Calculated properties

bare TiN(100) surface, reaction Ru(EtCp)2 → C14H17Ru* + H* (by C-H scission, on the surface's metal atoms; Ru(EtCp)2 = bis(ethylcyclopentadienyl)ruthenium) at a full inhibitor layer of 1,2,4-triazole (bound by triazole → C2H2N3* + ½ H2; 5.6 per nm²), 1.78 nm² supercell; r²SCAN+rVV10 (remark: not checked against measurements; from a constrained structure, not a true saddle); transition-state energy relative to the separated reactants 2.79 eV; transition-state energy relative to the adsorbed state 3.80 eV; transition-state energy difference between the inhibited and uninhibited surfaces (inhibited − uninhibited, each at its best site) 2.47 eV
amorphous Si₃N₄, surface groups: 4.3 NH₂/nm² + 4.3 NH/nm², reaction [C2H3O2]* + HfCp(NMe2)3 → NMe2* + [C2H3O2]Hf(C5H5)(NMe2)2 (HfCp(NMe2)3 = (cyclopentadienyl)tris(dimethylamido)hafnium) at a full inhibitor layer of acetic acid (bound by AcOH + NH2* → C2H3O2* + NH3; 4.3 per nm²), less one molecule per cell,, 1.16 nm² supercell; ωB97M-V//r²SCAN+rVV10 (remark: not checked against measurements; from a constrained structure, not a true saddle; its edge-sharing tetrahedra may be unusually reactive; one patch of a glass that a learned potential made; the slab has a lower form); transition-state energy relative to the separated reactants 0.44 eV; transition-state energy relative to the adsorbed state 1.54 eV
amorphous SiO₂ with 4.1 OH/nm², reaction [C2H2N3]* + Ru(EtCp)2 → EtCp* + [C2H2N3]Ru(EtCp) (Ru(EtCp)2 = bis(ethylcyclopentadienyl)ruthenium) at a full inhibitor layer of 1,2,4-triazole (bound by triazole + OH* → C2H2N3* + H2O; 3.4 per nm²), 1.45 nm² supercell; r²SCAN+rVV10 (remark: not checked against measurements; a higher saddle may lie on the way; from a constrained structure, not a true saddle; one patch of a glass that a learned potential made; the slab has a lower form); transition-state energy relative to the separated reactants 2.38 eV; transition-state energy relative to the adsorbed state 3.17 eV
amorphous HfO₂ with 6.7 OH/nm², reaction Hf(NMe2)4 → HfC8H24N4(H)* (in which the surface's O-H bond parts, with what it took from the surface in brackets; Hf(NMe2)4 = tetrakis(dimethylamido)hafnium) at a full inhibitor layer of CF3COOH (bound by CF3COOH + OH* → C2O2F3* + H2O; 4.2 per nm²), less one molecule per cell,, 1.19 nm² supercell; rev-vdW-DF2//r²SCAN+rVV10 (remark: not checked against measurements; from a constrained structure, not a true saddle; one patch of a glass that a learned potential made); transition-state energy relative to the separated reactants -0.53 eV; transition-state energy relative to the adsorbed state 0.18 eV; transition-state energy difference between the inhibited and uninhibited surfaces (inhibited − uninhibited, each at its best site) 1.34 eV
amorphous SiBCN (hydrogen content 8 at.%, cell composition Si₂₈B₂₄N₅₄C₈H₁₀), reaction B-N + H2O → B-OH + H-N of one molecule with one B-N bond, avg. over 3 typical bond sites; r²SCAN on r²SCAN+rVV10 geometries (remark: barely checked against measurements; the glass is a bond-switching model; this glass's gap and easiest reactions may be those of defects; probably about 0.2 eV too low, to judge by coupled cluster on molecules; many such bonds gave no path; at some sites the attacked bond doesn't fully break); energy of the activated complex relative to the free gas and the bare glass 1.14 eV; activation energy Ea from the lowest-energy pre-reaction state at the bond 1.59 eV
clean (110) surface of tungsten, reaction Hf(NMe2)4 → Hf(NMe2)3* + NMe2* (Hf(NMe2)4 = tetrakis(dimethylamido)hafnium) at a full inhibitor layer of butyl(dimethylamino)dimethylsilane (bound by SiMe2(nBu)(NMe2) → SiC8H20N* + ½ H2; 2.0 per nm²), less one molecule per cell,, 1.48 nm² supercell; optB88-vdW//r²SCAN+rVV10 (remark: not checked against measurements; from a constrained structure, not a true saddle; the top may be a constrained point on the way into the layer); transition-state energy relative to the separated reactants -0.46 eV; transition-state energy difference between the inhibited and uninhibited surfaces (inhibited − uninhibited, each at its best site) 2.50 eV
amorphous Al₂O₃ with 7.2 OH/nm², reaction Mo(C6H6)2 → Mo(C6H6)* + C6H6 at a full inhibitor layer of bis(dimethylamino)dimethylsilane (bound by SiMe2(NMe2)2 + H* → SiC4H12N* + C2H7N; 1.8 per nm²), 1.11 nm² supercell; r²SCAN+rVV10 (remark: not checked against measurements; a structure isn't fully relaxed; from a constrained structure, not a true saddle; one patch of a glass that a learned potential made; the slab has a lower form); transition-state energy relative to the separated reactants 1.06 eV; transition-state energy difference between the inhibited and uninhibited surfaces (inhibited − uninhibited, each at its best site) 0.15 eV
bare Ru(0001), reaction HfCp(NMe2)3 → C11H22HfN3* + H* (by C-H scission; HfCp(NMe2)3 = (cyclopentadienyl)tris(dimethylamido)hafnium) at a full inhibitor layer of isopropanol (bound by iPrOH → C3H7O* + ½ H2; 3.8 per nm²), less one molecule per cell,, 1.57 nm² cell; optB88-vdW//r²SCAN+rVV10 (remark: not checked against measurements; an unconfirmed saddle; the inhibitors move aside, over an unknown barrier); transition-state energy relative to the separated reactants -0.65 eV; transition-state energy relative to the adsorbed state 0.54 eV; transition-state energy difference between the inhibited and uninhibited surfaces (inhibited − uninhibited, each at its best site) 1.52 eV
clean (110) surface of molybdenum, reaction Ru(tmm)(CO)3 → C7H5O3Ru* + H* (by C-H scission; Ru(tmm)(CO)3 = tricarbonyl(trimethylenemethane)ruthenium) at a full inhibitor layer of butanal (bound by butanal → C4H7O* + ½ H2; 5.9 per nm²), less one molecule per cell,, 1.54 nm² supercell; r²SCAN+rVV10 (remark: not checked against measurements; an unconfirmed saddle; the inhibitors move aside, over an unknown barrier); transition-state energy relative to the separated reactants 1.80 eV; transition-state energy relative to the adsorbed state 2.18 eV; transition-state energy difference between the inhibited and uninhibited surfaces (inhibited − uninhibited, each at its best site) 6.99 eV
porous organosilicate glass (SiCOH) with two methyl groups to three Si (modelled as Si27C18O45H54), reaction Si-CH3 + NH3 → Si-NH2 + CH4 of one molecule with one Si-CH3 bond, at one 1.84 Å bond picked for a low transition state, with the attacked Si bonded to 3 O and 1 C, and the leaving C to 3 H and 1 Si at angles of 109°, 112° and 112° to the bond; r²SCAN+rVV10 (remark: barely checked against measurements; the glass is a bond-switching model; probably about 0.2 eV too low, to judge by coupled cluster on molecules); energy of the activated complex relative to the free gas and the bare glass 1.94 eV; activation energy Ea from the lowest-energy pre-reaction state at the bond 2.23 eV
clean (111) surface of copper, reaction Ru(EtCp)2 → C14H17Ru* + H* (by C-H scission; Ru(EtCp)2 = bis(ethylcyclopentadienyl)ruthenium) at a full inhibitor layer of 2,2,6,6-tetramethyl-3,5-heptanedione (enol) (bound by Hthd → C11H19O2* + ½ H2; 1.3 per nm²), 1.48 nm² supercell; optB88-vdW//r²SCAN+rVV10 (remark: not checked against measurements; the inhibitors move aside, over an unknown barrier); transition-state energy relative to the separated reactants 0.73 eV; transition-state energy relative to the adsorbed state 1.77 eV; transition-state energy difference between the inhibited and uninhibited surfaces (inhibited − uninhibited, each at its best site) 0.56 eV; E(adsorbed products) − E(separated reactants) 0.01 eV
hydroxylated (1̄11) surface of monoclinic ZrO₂, with 4.5 bridging OH groups per nm², reaction Ru(tmm)(CO)3 → Ru(tmm)(CO)2* + CO (Ru(tmm)(CO)3 = tricarbonyl(trimethylenemethane)ruthenium) at a full inhibitor layer of butanethiol (bound by BuSH + OH* → C4H9S* + H2O; 3.0 per nm²), less one molecule per cell,, 1.33 nm² supercell; optB88-vdW//r²SCAN+rVV10 (remark: not checked against measurements; from a constrained structure, not a true saddle; the constraint may raise the top); transition-state energy relative to the separated reactants 0.89 eV; transition-state energy relative to the adsorbed state 2.02 eV; transition-state energy difference between the inhibited and uninhibited surfaces (inhibited − uninhibited, each at its best site) 0.25 eV
clean (111) surface of platinum, reaction Hf(NMe2)4 → Hf(NMe2)3* + NMe2* (Hf(NMe2)4 = tetrakis(dimethylamido)hafnium) at a full inhibitor layer of trimethoxy(propyl)silane (bound by Si(nPr)(OMe)3 → SiC6H15O3* + ½ H2; 1.8 per nm²), 1.67 nm² supercell; rev-vdW-DF2//r²SCAN+rVV10 (remark: not checked against measurements; an unconfirmed saddle); transition-state energy relative to the separated reactants 0.38 eV; transition-state energy relative to the adsorbed state 0.98 eV; transition-state energy difference between the inhibited and uninhibited surfaces (inhibited − uninhibited, each at its best site) 2.94 eV